| Formula | Space group | System | Functional | Remark | Surface energy σ [J/m^2] |
|---|---|---|---|---|---|
| strontium palladium fluoride (SrPdF6) | No. 166 | (11-20) slab, d_slab = 14.5 Å | r2SCAN | - | 0.3 |
| Au-Ag-In compound Au3Ag2In2 | No. 2 | (001) slab, d_slab = 19.8 Å | WC | doubtful: it includes the strain energy of another functional's geometry | 1.1 |
| CdHgS2 | P-4m2 | (100) surface, 6.2 Å film | r2SCAN+rVV10+SOC | doubtful: it includes the strain energy of another functional's geometry | 0.5 |
| rubidium niobium sulfide (RbNbS3) | No. 36 | (010) slab, d_slab = 12.1 Å | AM05 | doubtful: it includes the strain energy of another functional's geometry | 0.1 |
| Y2BiSbO8 (010) | No. 65 | d_slab = 10.8 Å | r2SCAN+rVV10 | - | 0.9 |
| Ra2AsI | R-3m | (11-20) surface, 7.4 Å film | PET-MAD-S 1.6 (machine-learned potential) | - | 0.5 |
| Mg3ZrCu4 | R-3m | (10-10) surface, 5.1 Å film | PBEsol | doubtful: the cells may differ in a second way, such as a distortion that only some of them made, so their differences needn't come from the stated change | 1.3 |
| tetragonal CsAuBr3 perovskite (100) | No. 139 | d_slab = 3.8 Å | r2SCAN | - | 0.1 |
| Mg-Hf-Zr-Pd compound MgHfZrPd | No. 99 | (110) slab, d_slab = 11.5 Å | r2SCAN | - | 1.7 |
| CuBiSF2 (110) | No. 63 | d_slab = 3.7 Å | r2SCAN | - | 0.2 |
| VPd | Pnma | (100) surface, 4.6 Å film | r2SCAN | - | 1.7 |
| CmAs (001) | No. 225 | d_slab = 8.7 Å | LDA | doubtful: it includes the strain energy of another functional's geometry | 0.9 |
| lanthanum cobalt oxide (LaCoO3) | No. 62 | (001) slab, d_slab = 10.8 Å | r2SCAN | - | 1.4 |
| Y2Ni2Te | P-6m2 | (11-20) surface, 8.0 Å film | HSE06 | doubtful: it includes the strain energy of another functional's geometry | 1.1 |
| niobium carbide (Nb3C2) | No. 167 | (0001) slab, d_slab = 7.5 Å | r2SCAN+SOC | - | 3.4 |
| ThCr2Si2-type ErFe2Ge2 | I4/mmm | (100) surface, 5.9 Å film | PBEsol | doubtful | 1.8 |
| Ru-Rh-Co compound RuRh3Co2 | No. 156 | (11-20) slab, d_slab = 5.3 Å | MACE-MPA-0 (machine-learned potential) | - | 2.4 |
| Mg-Ir-Al compound Mg2Ir2Al | No. 71 | (100) slab, d_slab = 5.8 Å | optPBE-vdW | - | 1.9 |
| chromium arsenide (CrAs2) | No. 12 | (100) slab, d_slab = 7.6 Å | SevenNet-0 (machine-learned potential) | - | 0.6 |
| BaZrP2 | R-3m | (11-20) surface, 9.8 Å film | PBEsol | - | 1.0 |
| Zr-Ag compound Zr4Ag3 | No. 139 | (100) slab, d_slab = 5.0 Å | EAM (force field) | - | 1.5 |
| Pt2NiAg | R-3m | (11-20) surface, 5.5 Å film | HISS | doubtful: it includes the strain energy of another functional's geometry | 1.7 |
| Pd-Au-Zn compound Pd2AuZn | No. 225 | (110) slab, d_slab = 8.8 Å | r2SCAN | - | 1.2 |
| Mo-Ru compound MoRu7 | No. 187 | (11-20) slab, d_slab = 6.8 Å | HISS | doubtful: it includes the strain energy of another functional's geometry | 3.6 |